DFT results

Mg2TiO3 (space group P-1) by DFT (r2SCAN) → bulk elastic modulus 172 GPa
Cu10Si3 (space group P-43m) by DFT (r2SCAN) → bulk elastic modulus 160 GPa